optB88-vdW//rev-vdW-DF2 run on layer of N adatoms on the (111) surface of Mo, 1.2 nm² surface supercell (remark: the surface itself rearranges) finished: mean energy of formation per adsorbate from N₂(g) at 8.3 per nm² = -1.48 eV, mean energy of formation per adsorbate from N₂(g) at 11.6 per nm² = -1.31 eV, mean energy of formation per adsorbate from N₂(g) at 14.1 per nm² = -1.19 eV, mean energy of formation per adsorbate from N₂(g) at 17.5 per nm² = -0.95 eV, mean energy of formation per adsorbate from N₂(g) at 19.1 per nm² = -0.86 eV, mean energy of formation per adsorbate from N₂(g) at 20.0 per nm² = -0.81 eV
r2SCAN+rVV10//rev-vdW-DF2 run on Cp-covered Al/Ir-terminated IrAl(110), 1.02 nm² surface supercell (remark: not checked against measurements) finished: E_f per adsorbate at 1.0 nm⁻² (average, referenced to CH₄(g) and H₂(g)) = 5.29 eV, E_f per adsorbate at 2.0 nm⁻² (average, referenced to CH₄(g) and H₂(g)) = 5.16 eV, E_f per adsorbate at 3.9 nm⁻² (average, referenced to CH₄(g) and H₂(g)) = 5.58 eV
rev-vdW-DF2 run on CH-covered Mo/N-terminated β-Mo₂N(001) surface, 1.08 nm² surface supercell (remark: not checked against measurements; the surface itself rearranges) finished: E_f per adsorbate at 6.5 nm⁻² (average, referenced to CH₄(g) and H₂(g)) = 0.83 eV, E_f per adsorbate at 7.4 nm⁻² (average, referenced to CH₄(g) and H₂(g)) = 1.02 eV, E_f per adsorbate at 11.1 nm⁻² (average, referenced to CH₄(g) and H₂(g)) = 1.48 eV, E_f per adsorbate at 13.0 nm⁻² (average, referenced to CH₄(g) and H₂(g)) = 1.65 eV
RPBE//rev-vdW-DF2 run on N/CoSi₂(110) adlayer system with atomic N on the mixed Co/Si termination, 1.21 nm² surface supercell (remark: not checked against measurements; the surface itself rearranges; lies above a mixture of thinner and denser layers in rev-vdW-DF2; may be far too high, as forms that rebuild the surface were set aside) finished: mean energy of formation per adsorbate from N₂(g) at 9.9 per nm² = -0.03 eV, mean energy of formation per adsorbate from N₂(g) at 13.2 per nm² = 0.00 eV
r2SCAN+rVV10//rev-vdW-DF2 run on layer of surface-bound SiCl on a (110) slab of tetragonal MoSi₂ terminated by both Mo and Si atoms, 1.25 nm² surface supercell (remark: not checked against measurements; at best metastable in rev-vdW-DF2) finished: Ē_f per adsorbate (θ = 8.8 nm⁻², zero of energy: SiH₄(g), HCl(g), H₂(g)) = -1.32 eV
optB88-vdW//rev-vdW-DF2 run on N(CH₃)₂/Al₃Ti(110) adlayer system with Al termination, 1.4 nm² surface supercell (remark: not checked against measurements; the surface itself rearranges; may be far too high, as forms that rebuild the surface were set aside) finished: Ē_f per adsorbate (θ = 7.1 nm⁻², zero of energy: CH₄(g), NH₃(g), H₂(g)) = 1.91 eV
optB88-vdW//rev-vdW-DF2 run on NH adlayer/TiSi(210) (Si-terminated, b < c < a), 0.97 nm² surface supercell (remark: not checked against measurements) finished: E_f per adsorbate at 1.0 nm⁻² (average, referenced to NH₃(g) and H₂(g)) = -1.00 eV, E_f per adsorbate at 4.1 nm⁻² (average, referenced to NH₃(g) and H₂(g)) = -0.92 eV, E_f per adsorbate at 6.2 nm⁻² (average, referenced to NH₃(g) and H₂(g)) = -0.79 eV, E_f per adsorbate at 8.2 nm⁻² (average, referenced to NH₃(g) and H₂(g)) = -0.76 eV, E_f per adsorbate at 9.2 nm⁻² (average, referenced to NH₃(g) and H₂(g)) = -0.68 eV, E_f per adsorbate at 10.3 nm⁻² (average, referenced to NH₃(g) and H₂(g)) = -0.62 eV
rev-vdW-DF2 run on adsorbed CHC on the (111) surface of platinum, 1.29 nm² surface supercell (remark: the surface itself rearranges) finished: E_f per adsorbate at 3.1 nm⁻² (average, referenced to CH₄(g) and H₂(g)) = 2.99 eV, E_f per adsorbate at 4.7 nm⁻² (average, referenced to CH₄(g) and H₂(g)) = 3.05 eV, E_f per adsorbate at 5.4 nm⁻² (average, referenced to CH₄(g) and H₂(g)) = 3.11 eV, E_f per adsorbate at 6.2 nm⁻² (average, referenced to CH₄(g) and H₂(g)) = 3.30 eV
rev-vdW-DF2 run on an adlayer of Me-amd on Si-terminated NiSi2(111), 1.54 nm² cell, Me-amd: N,N'-dimethylacetamidinate (remark: not checked against measurements; at best metastable in rev-vdW-DF2; a forced packing, past saturation) finished: Ē_f per adsorbate (θ = 4.6 nm⁻², zero of energy: CH₄(g), NH₃(g), H₂(g)) = 4.25 eV
r2SCAN+rVV10//rev-vdW-DF2 run on SiF adlayer on the Ru/Si-terminated RuSi(110) surface (CsCl structure), 0.97 nm² surface supercell (remark: not checked against measurements; the surface itself rearranges) finished: Ē_f per adsorbate (θ = 9.3 nm⁻², zero of energy: HF(g), SiH₄(g), H₂(g)) = -1.66 eV, Ē_f per adsorbate (θ = 10.3 nm⁻², zero of energy: HF(g), SiH₄(g), H₂(g)) = -1.59 eV, Ē_f per adsorbate (θ = 12.3 nm⁻², zero of energy: HF(g), SiH₄(g), H₂(g)) = -1.40 eV
RPBE//rev-vdW-DF2 run on CHC* on Al-terminated γ-TiAl(110), 1.37 nm² surface supercell (remark: not checked against measurements) finished: E_f per adsorbate at 0.7 nm⁻² (average, referenced to CH₄(g) and H₂(g)) = 2.82 eV, E_f per adsorbate at 2.9 nm⁻² (average, referenced to CH₄(g) and H₂(g)) = 2.83 eV, E_f per adsorbate at 4.4 nm⁻² (average, referenced to CH₄(g) and H₂(g)) = 3.03 eV, E_f per adsorbate at 5.8 nm⁻² (average, referenced to CH₄(g) and H₂(g)) = 3.20 eV, E_f per adsorbate at 7.3 nm⁻² (average, referenced to CH₄(g) and H₂(g)) = 3.40 eV
RPBE//rev-vdW-DF2 run on an adlayer of SiCl on Si-terminated ZrSi2(021) (axes c < a < b), 0.92 nm² cell (remark: not checked against measurements; lies above a mixture of thinner and denser layers in rev-vdW-DF2) finished: Ē_f per adsorbate (θ = 4.4 nm⁻², zero of energy: SiH₄(g), HCl(g), H₂(g)) = -0.85 eV
RPBE//rev-vdW-DF2 run on an adlayer of OH on Si-terminated tetragonal WSi2(112), 1.24 nm² cell (remark: not checked against measurements; the surface itself rearranges; at best metastable in rev-vdW-DF2; lies above a mixture of thinner and denser layers in rev-vdW-DF2) finished: E_f per adsorbate at 12.9 nm⁻² (average, referenced to H₂O(g) and H₂(g)) = -0.55 eV
rev-vdW-DF2 run on SiH adlayer on the Si-terminated C49-TiSi₂(021) surface (a < c < b), 1.36 nm² surface supercell (remark: not checked against measurements) finished: E_f per adsorbate at 0.7 nm⁻² (average, referenced to SiH₄(g) and H₂(g)) = -0.66 eV, E_f per adsorbate at 2.2 nm⁻² (average, referenced to SiH₄(g) and H₂(g)) = -0.65 eV, E_f per adsorbate at 3.7 nm⁻² (average, referenced to SiH₄(g) and H₂(g)) = -0.56 eV, E_f per adsorbate at 5.9 nm⁻² (average, referenced to SiH₄(g) and H₂(g)) = -0.51 eV, E_f per adsorbate at 7.4 nm⁻² (average, referenced to SiH₄(g) and H₂(g)) = -0.50 eV, E_f per adsorbate at 9.6 nm⁻² (average, referenced to SiH₄(g) and H₂(g)) = -0.43 eV
optB88-vdW//rev-vdW-DF2 run on adsorbed NH₂ on the (101̄5) surface of ruthenium, 1.35 nm² surface supercell finished: E_f per adsorbate at 0.7 nm⁻² (average, referenced to NH₃(g) and H₂(g)) = -1.28 eV, E_f per adsorbate at 3.0 nm⁻² (average, referenced to NH₃(g) and H₂(g)) = -1.24 eV, E_f per adsorbate at 5.9 nm⁻² (average, referenced to NH₃(g) and H₂(g)) = -0.96 eV, E_f per adsorbate at 8.9 nm⁻² (average, referenced to NH₃(g) and H₂(g)) = -0.75 eV, E_f per adsorbate at 10.3 nm⁻² (average, referenced to NH₃(g) and H₂(g)) = -0.63 eV, E_f per adsorbate at 11.8 nm⁻² (average, referenced to NH₃(g) and H₂(g)) = -0.48 eV
rev-vdW-DF2 run on layer of Ta adatoms on the Al-terminated (110) surface of Al₃Ta, 1.4 nm² surface supercell (remark: not checked against measurements; the surface itself rearranges) finished: integral formation energy per adsorbate at 17.9 nm⁻², Ta(s) reference = 0.65 eV
optB88-vdW//rev-vdW-DF2 run on adlayer of atomic Rh on Rh(111), 1.01 nm² surface supercell (remark: not checked against measurements) finished: integral formation energy per adsorbate at 1.0 nm⁻², Rh(s) reference = 1.47 eV, integral formation energy per adsorbate at 15.9 nm⁻², Rh(s) reference = -0.01 eV
RPBE//rev-vdW-DF2 run on an adlayer of (CH3)3CN on N-terminated ε-TaN(10-11), 1.12 nm² cell (remark: not checked against measurements) finished: Ē_f per adsorbate (θ = 0.9 nm⁻², zero of energy: CH₄(g), NH₃(g), H₂(g)) = 2.44 eV, Ē_f per adsorbate (θ = 1.8 nm⁻², zero of energy: CH₄(g), NH₃(g), H₂(g)) = 2.46 eV, Ē_f per adsorbate (θ = 2.7 nm⁻², zero of energy: CH₄(g), NH₃(g), H₂(g)) = 2.74 eV, Ē_f per adsorbate (θ = 3.6 nm⁻², zero of energy: CH₄(g), NH₃(g), H₂(g)) = 2.91 eV
rev-vdW-DF2 run on an adlayer of SiF on Ir(111), 1.03 nm² cell (remark: at best metastable in rev-vdW-DF2; lies above a mixture of thinner and denser layers in rev-vdW-DF2) finished: Ē_f per adsorbate (θ = 13.6 nm⁻², zero of energy: HF(g), SiH₄(g), H₂(g)) = -1.98 eV
rev-vdW-DF2 run on an adlayer of atomic Al on Al/Rh-terminated RhAl(110), 1.01 nm² cell (remark: not checked against measurements) finished: integral formation energy per adsorbate at 1.0 nm⁻², Al(s) reference = -0.60 eV, integral formation energy per adsorbate at 4.0 nm⁻², Al(s) reference = -0.53 eV, integral formation energy per adsorbate at 11.9 nm⁻², Al(s) reference = -0.41 eV, integral formation energy per adsorbate at 13.8 nm⁻², Al(s) reference = -0.38 eV, integral formation energy per adsorbate at 15.8 nm⁻², Al(s) reference = -0.35 eV
r2SCAN+rVV10//rev-vdW-DF2 run on adlayer of dmap on Ni-terminated δ-Ni2Si(100) (axes b < a < c), 1.05 nm² cell, dmap: 1-dimethylamino-2-propoxide (remark: not checked against measurements; a forced packing, past saturation) finished: average formation energy ΔE_form per adsorbed species at 4.8 adsorbates/nm², with gaseous CH₄, H₂O, NH₃ and H₂ as references = 4.56 eV
optB88-vdW//rev-vdW-DF2 run on an adlayer of N(CH3)2 on Al/Co-terminated CoAl(110), 0.91 nm² cell (remark: not checked against measurements) finished: Ē_f per adsorbate (θ = 1.1 nm⁻², zero of energy: CH₄(g), NH₃(g), H₂(g)) = 1.16 eV, Ē_f per adsorbate (θ = 2.2 nm⁻², zero of energy: CH₄(g), NH₃(g), H₂(g)) = 1.12 eV, Ē_f per adsorbate (θ = 3.3 nm⁻², zero of energy: CH₄(g), NH₃(g), H₂(g)) = 1.17 eV, Ē_f per adsorbate (θ = 4.4 nm⁻², zero of energy: CH₄(g), NH₃(g), H₂(g)) = 1.16 eV
r2SCAN+rVV10//rev-vdW-DF2 run on an adlayer of atomic Cl on Si-terminated Mo5Si3(110), 1.01 nm² cell (remark: not checked against measurements; the surface itself rearranges; at best metastable in rev-vdW-DF2) finished: mean energy of formation per adsorbate from Cl₂(g) at 10.9 per nm² = -1.73 eV
RPBE//rev-vdW-DF2 run on adlayer of atomic W on W(110), 1.14 nm² surface supercell (remark: not checked against measurements; at best metastable in rev-vdW-DF2; a forced packing, past saturation) finished: integral formation energy per adsorbate at 14.9 nm⁻², W(s) reference = 0.30 eV